Computed values

am-InGaZnO4, O atom (bonded to 1 In, 1 Ga and 1 Zn; to 1 In, 1 Ga and 2 Zn without the defect; 3.20 Å from the defect) at interstitial H (charge -1; as a hydroxyl; nearest metals Ga at 2.5 Å, Ga at 2.5 Å, Zn at 2.6 Å, Zn at 3.0 Å and In at 3.3 Å); r²SCAN (remark: not checked against measurements; a learned potential made the glass; it may ionize in a larger cell; metals trap two of the electrons, and in HSE06 such forms are almost never as stable as charge +1; includes a lasting rearrangement of the glass; without the cell's charged background, about 0.2 eV higher per unit of positive charge; with the core hole its sign may differ); initial-state O 1s core-level binding energy shift relative to the O average in the defect-free film: -0.48 eV; O 1s binding energy shift in the initial-state approximation, relative to the same atom without the defect: -1.61 eV